When chromium replacing rhodium (Cr_Rh) in rhombohedral RhNaSe2 (R-3m) (site fraction 1/7) is calculated with PBEsol+DMFT, the largest long-lived d-shell local moment in the paramagnetic state is 3.218 μ_B and the largest instantaneous d-electron local moment is 3.411 μ_B.
When the trigonal NbZrCAs(11-20) surface (P-3m1) (5.0 Å thick film) is calculated with DFT-HSE06, the theoretical band gap Eg is 0.00 eV.
We ran SevenNet-l3i5 (machine-learned potential) on tetragonal CuNi2Co (I4/mmm) and found that its bulk modulus B0 is 228 GPa.
When Sr4Pd5Zn3 (P-6m2) is calculated with r2SCAN+SOC, the density of states within about 0.4 eV of the Fermi energy is 0.366 states/eV per atom.
We ran PBEsol+D3 on the orthorhombic GaInSSe(110) surface (Pmn2_1) (11.8 Å thick film) (remark: doubtful: it includes the strain energy of another functional's geometry) and found that its surface energy σ is 0.49 J m-2.
We ran DFT-PBEsol on monoclinic Ge3Si4C3 (Cm) and found that its ΔHf is 0.23 eV/atom.
When a sheet of MnCrSe4 is calculated with PBEsol+DMFT, the largest long-lived d-shell local moment in the paramagnetic state is 3.070 μ_B and the largest instantaneous d-electron local moment is 3.316 μ_B.
We ran GAM on the orthorhombic Au2RbPSe4(010) surface (I222) (16.0 Å thick film) and found that its conduction band minimum below the vacuum level is 3.44 eV.
When rhombohedral Au3Na2KP2 (R-3m) is calculated with PET-OMAD-S+D3(BJ) (machine-learned potential), the volume is 21.2 Å3/atom.
We ran DFT-r2SCAN on sulfur replacing iodine (S_I) (next to 6 Ca) in hexagonal CaSrNI (P-6m2) (site fraction 1/8) and found that its lattice parameter along the a axis is 3.910 Å, its unit-cell edge length c is 14.70 Å, its average distance from the dopant site to its 6 nearest neighbors is 2.994 Å and its per-atom volume change ΔV/V0 is -2.054 %.
We ran DFT-PBEsol on the rhombohedral CdPbSTe(11-20) surface (R3m) (8.4 Å thick film) and found that its ionization potential (IP) is 4.83 eV.
We ran DFT-r2SCAN on the (010) surface of Y6GeTe3Se2 (C2/m) (18.6 Å film) and found that its density of states within about 0.2 eV of the Fermi energy is 0.494 states/eV per atom.
When Fe substituting for Co in ZrTaCoSi2 (I-4m2) (1 in 5) is calculated with DFT-r2SCAN, the density of states within about 0.4 eV of the Fermi energy is 0.546 states/eV per atom, the DOS spin polarization near EF is 4.09 %, the net spin magnetic moment per cell is 10.73 μ_B and the largest local magnetic moment (spin contribution) is 2.564 μ_B.
We ran DFT (LDA) on orthorhombic PtZr2Si2 (Immm) (remark: doubtful: it includes the strain energy of another functional's geometry) and found that its ΔHf is -1.11 eV/atom.
We ran DFT (LDA) on Sc2Cr2CSi2 (C2/m) and found that its density of states within about 0.2 eV of the Fermi energy is 0.387 states/eV per atom.
We ran DFT-HSE06 on a neutral platinum-site vacancy (V_Pt) (site 2 of 3) in tetragonal CuPt4Y2Ge3 (P-4m2) (calculated in a cell of 30 atoms) and found that its density of states within about 0.4 eV of the Fermi energy is 0.403 states/eV per atom.